Simulation summary

We ran WC on a two-dimensional crystal of ZrS2 and found that its conduction band minimum below the vacuum level is 5.34 eV.
When a two-dimensional crystal of ZrSn3S8 is calculated with DFT (PBEsol), the conduction band minimum below the vacuum level is 5.89 eV.
We ran HSE06@PBE on a two-dimensional crystal of Zn2PBr (uniaxial Δa/a_0 = -0.75%, with a the shortest lattice vector) (remark: doubtful) and found that its conduction band minimum below the vacuum level is 3.59 eV.
When a two-dimensional crystal of WMo2S6 (under an in-plane biaxial strain of +2.4%) is calculated with rev-vdW-DF2, the conduction band minimum below the vacuum level is 4.51 eV.